[rev-vdW-DF2] AlCpI adsorbed on Al-terminated Al3Ti(110): shortest bond from adsorbate Al to surface Ti = 2.58 Å, shortest bond from adsorbate Al to surface Al = 2.87 Å, shortest bond from adsorbate I to surface Al = 2.81 Å, longest Al-C bond length within the adsorbate = 2.51 Å, longest C-C bond length within the adsorbate = 1.45 Å, Al-I bond length within the adsorbate = 2.83 Å
[rev-vdW-DF2] AlFI/γ-TiAl(110) (Al-terminated): shortest bond from adsorbate Al to surface Ti = 2.59 Å, shortest bond from adsorbate Al to surface Al = 2.73 Å, shortest bond from adsorbate F to surface Al = 1.93 Å, Al-F bond length within the adsorbate = 1.84 Å, Al-I bond length within the adsorbate = 2.55 Å